Within r2SCAN+SOC, BaAsF (space group Cmcm) ((001)-plane biaxial strain: +2%) is found to have an energy relative to the unstrained cell of 5.905 meV/atom and a mean in-plane stress, positive in tension of 1.905 GPa.
ordered Sn0.375Si0.125Ge0.5 (space group Amm2) ((100) in-plane biaxial strain of +1%, no out-of-plane cell relaxation) was studied in GFN1-xTB (tight binding), where its energy relative to the unstrained cell equals 2.377 meV/atom and its mean in-plane stress, positive in tension equals 1.472 GPa.
hcp Al (space group P63/mmc) (uniaxial strain ∥ [0001]: +1.6%, transverse dimensions constant) was studied in MS2 (remark: doubtful), where its energy relative to the unstrained cell equals 1.941 meV/atom.
Within PBEsol, cubic RbMgCl3 ((110)-plane biaxial strain: +0.5%) is found to have an energy relative to the unstrained cell of 0.184 meV/atom and a mean in-plane stress, positive in tension of 0.341 GPa.
CoAu2CuSn2 (space group Immm) (+0.75% uniaxial strain along [100]) was studied in HSE06 (remark: not the ground state; doubtful), where its energy relative to the unstrained cell equals 0.336 meV/atom and its uniaxial stress, positive in tension equals 0.608 GPa.
TiAl3-type TaPd3 ((001)-plane biaxial strain: -1.5%) was studied in EAM (force field) (remark: doubtful: it relaxed to a cell whose proportions differ from the given one's by over 8%), where its energy relative to the unstrained cell equals 4.892 meV/atom and its mean in-plane stress, positive in tension equals -3.588 GPa.
Within PBEsol, GaIn3As4 (space group P-3m1) (+3% shear strain between [1-100] and [0001]) is found to have an energy relative to the unstrained cell of 2.270 meV/atom and a shear stress of 0.958 GPa.
rutile TiO2 (space group P42/mnm) (+5.4% shear strain between [110] and [001]) was studied in r2SCAN+D3(BJ)-ATM, where its energy relative to the unstrained cell equals 12.16 meV/atom and its shear stress equals 6.968 GPa.
BiGaO3 (space group Cm) ((001)-plane biaxial strain: +1%) was studied in MACE-MPA-0 (machine-learned potential), where its energy relative to the unstrained cell equals 1.563 meV/atom and its mean in-plane stress, positive in tension equals 1.779 GPa.
Si3Ge2Sn (space group P3m1) (uniaxial strain ∥ [0001]: -2.4%, transverse dimensions constant) was studied in PET-OMat-S (machine-learned potential), where its energy relative to the unstrained cell equals 6.238 meV/atom and its uniaxial stress, positive in tension equals -3.508 GPa.
Within PBEsol, LaY2LuO6 (space group P3m1) ((0001)-plane biaxial strain: -1.5%) is found to have an energy relative to the unstrained cell of 5.366 meV/atom and a mean in-plane stress, positive in tension of -4.243 GPa.
cuprite Cu2O ((111)-plane biaxial strain: -1.5%) was studied in rigid-ion Morse (force field), where its energy relative to the unstrained cell equals 1.555 meV/atom and its mean in-plane stress, positive in tension equals -1.200 GPa.
ZnHgTe2 (space group P3m1) (+3% biaxial strain in the (11-20) plane, other dimensions held) was studied in PBEsol, where its energy relative to the unstrained cell equals 17.06 meV/atom and its mean in-plane stress, positive in tension equals 2.741 GPa.
Within SevenNet-0 (machine-learned potential), Ga4NP2As (space group Cm) ((001)-plane biaxial strain: -1.2%) is found to have an energy relative to the unstrained cell of 1.846 meV/atom and a mean in-plane stress, positive in tension of -1.298 GPa.
Within GFN1-xTB (tight binding), alpha-Sn (space group Fd-3m) ((111)-plane biaxial strain: -1%) is found to have an energy relative to the unstrained cell of 2.248 meV/atom and a mean in-plane stress, positive in tension of -1.009 GPa.
Within PBEsol, tiemannite (HgSe) ((110)-plane biaxial strain: +2%) is found to have an energy relative to the unstrained cell of 5.307 meV/atom and a mean in-plane stress, positive in tension of 1.493 GPa.